Calculated properties

transition-state theory on rev-vdW-DF2//r2SCAN+rVV10 gives bis(ethylcyclopentadienyl)ruthenium adsorbed on a full inhibitor layer of hexamethyldisilazane (bound by SiMe3(NHSiMe3) → Si2C6H18N* + ½ H2; 1.7 per nm²), less one molecule per cell, on TiN(100) (clean surface) (1.78 nm² cell) (remark: not checked against measurements; with estimated vibrations) a k_B T² d ln k_des/dT for molecular desorption at 250 °C of 1.04 eV, a log10 of the rate constant for non-dissociative desorption in s⁻¹ at 150 °C of 5.8, a log10 of the rate constant for non-dissociative desorption in s⁻¹ at 250 °C of 8.2 and a log10 of the rate constant for non-dissociative desorption in s⁻¹ at 350 °C of 9.8.

transition-state theory on rev-vdW-DF2//r2SCAN+rVV10 predicts that the reaction O-[C3H9Si]* + HfCl4 → O-HfCl3* + [C3H9Si]Cl at a full inhibitor layer of (dimethylamino)trimethylsilane (bound by SiMe3(NMe2) + H* → SiC3H9* + C2H7N; 3.9 per nm²), less one molecule per cell, on amorphous Ta2O5 with 4.7×10¹⁴ OH/cm² (1.27 nm² cell, gas at 10 Pa) (remark: not checked against measurements; one patch of a glass that a learned potential made; the slab has a lower form; with estimated vibrations) has a log10 of the site-normalised net rate (s⁻¹) at 150 °C, parallel reactions not considered of -17.5, a log10 of the site-normalised net rate (s⁻¹) at 250 °C, parallel reactions not considered of -14.2 and a log10 of the site-normalised net rate (s⁻¹) at 350 °C, parallel reactions not considered of -12.0.